Simulation summary

formula  symmetry  functional  remark  magnetic moment per atom [μ_B/atom]
Zn(C2H7ON4)(PO4)  P2_1/c, no. 14  r2SCAN+rVV10  -  0.00
MnFe2  Cmcm  DFT (r2SCAN)  -  0.00
TbB12  Fm-3m, no. 225  DFT (r2SCAN)  4f moments left out  0.00
Sc5Si4  Pnma, no. 62  DFT (r2SCAN)  the magnetic order is undecided  0.15
ordered NiGe0.5Si0.5  P2_1/m, no. 11  DFT (r2SCAN)  -  0.00
ScIn3S6  R3, no. 146  DFT (r2SCAN)  -  0.00
Mg6CdIn  P-6m2, no. 187  DFT (r2SCAN)  -  0.00
CaCoPt2Si2  Cmmm  DFT (r2SCAN)  -  0.00